With r2SCAN, we obtain for a platinum atom occupying a nickel lattice site in B2Cr2Ni (space group Immm) (on 1 of 7 sublattice sites) a lattice parameter a of 3.047 Å, a b lattice parameter of 4.395 Å, a lattice parameter c of 6.631 Å, an average bond length at the dopant site (4 nearest neighbors) of 2.107 Å and an atomic volume change ΔΩ/Ω0 of 2.443 %. Calculations on ordered Hf0.75Ti0.25O2 (space group Immm) with r²SCAN+D3(BJ) yield a formation energy per atom of -3.66 eV/atom. Calculations on an iron atom occupying a nickel lattice site in delta-Al3Ni2 (space group P-3m1) (on 1 of 18 sublattice sites) with PET-OMat-S (machine-learned potential) yield a substitution energy E_sub of 1.06 eV. With r2SCAN, we obtain for Mg4Sn3 (space group Immm) a formation energy per atom of -0.09 eV/atom. Calculations on PPdSc (space group Pnma) with r2SCAN yield a V/N of 15.8 Å³/atom. Calculations on a (100) slab of BIr (around 8 angstroms thick, outermost iridium swapped out for cobalt) with TM yield a calculated energy band gap of 0.00 eV. Calculations on a vanadium atom occupying a palladium lattice site in delta-Al3Pd2 (on 1 of 18 sublattice sites) with PBEsol yield an electronic density of states near the Fermi level (within about 0.4 eV) of 0.304 states/eV per atom, an electron spin polarization in an energy window around EF of 1.97 %, a net spin magnetization integrated over the cell of 2.565 Bohr magnetons and a maximum local spin moment of 1.848 Bohr magnetons. With PBEsol, we obtain for TiGeSe4 (space group I41/a) a formation energy per atom of -0.50 eV/atom. Calculations on a neutral C vacancy (site 1 of 3) in Zr6C5 (space group C2/m) (33-atom cell) with PBEsol yield an electronic density of states near the Fermi level (within about 0.4 eV) of 0.334 states/eV per atom. With AM05, we obtain for a neutral germanium vacancy in ordered LaNiGe0.5Si0.5 (space group P-6m2) (24-atom supercell) an electronic density of states near the Fermi level (within about 0.4 eV) of 0.931 states/eV per atom. Calculations on the neutral lithium interstitial in As2SSe2 (space group P-1) (50-atom supercell) with HSE06+D3(BJ) yield a calculated widest band gap in the vicinity of the Fermi level of 0.844 eV and a calculated gap between the highest occupied and lowest unoccupied levels of 0.000 eV. Measurements on undoped As2SSe2 (amorphous) find an optical gap of 1.62 eV (298 K, photon energy where absorption coefficient is about 8 cm-1, optical transmission). With HSE06, we obtain for the (100) surface of Zr2Al3 (space group Fdd2) (11.9 Å film) an electron work function of 3.81 eV.